First-principles data

PET-OMat-S (machine-learned potential) gives a neutral B monovacancy (site 2 of 4) in monoclinic AlB4P5 (space group Cm, #8) (30-atom cell, from the pure elements) an E_form of 2.8 eV.

GGA-PBE predicts that orthorhombic MgZnF4 (space group Cmmm, #65) has a volume of 12 Å3/atom.

PET-MAD-S 1.6 (machine-learned potential) gives Ti2V4TaNbSi8 (space group Amm2) (remark: doubtful: it relaxed to a cell whose proportions differ from the given one's by over 8%) a volume of 14 Å3/atom.

GGA-PBEsol predicts that B substituting for Si (next to 1 Ge and 3 Si) in SnGeSi (space group P3m1) (25% B) has a near-Fermi-level density of states (DOS, window half-width ≈ 0.4 eV) of 0.206 states/eV per atom.

r2SCAN meta-GGA gives a (1 0 1)-oriented surface of tetragonal Sr-122 (space group I4/mmm, #139) (11.3 Å film) (remark: doubtful: it includes the strain energy of another functional's geometry) a surface energy of 1.4 J/m2.

GGA-PBE gives F at the O position (site 3 of 4) in monoclinic LuScSi2O7 (space group C2, #5) (1 in 21) a total magnetization of the cell of 0.988 Bohr magnetons and a maximum site-projected spin moment of 0.332 Bohr magnetons.

GGA-PBEsol predicts that PbGe4C5 (space group R3m) has an electron effective mass of 0.35 m₀.

GGA-PBE predicts that a (11-20)-oriented surface of hexagonal InCu2Sb (space group P-6m2, #187) (6.3 Å film) has a WF of 4.5 eV.